Simulation summary

At the rev-vdW-DF2 level, RuOF₄ on NH/Ru(0001) at a precoverage of 7.9 NH/nm² (1.02 nm² cell) (remark: the layer rearranges into a higher form than its reference, and a lower one may exist) shows a shortest Ru(adsorbate)–Ru(surface) bond length of 2.52 Å, a shortest adsorbate-to-substrate F–Ru bond distance of 2.16 Å, a shortest adsorbate-to-substrate O–Ru bond distance of 2.02 Å, a longest ruthenium-fluorine bond length in the adsorbate of 2.06 Å and a Ru–O bond distance in the adsorbate of 1.96 Å.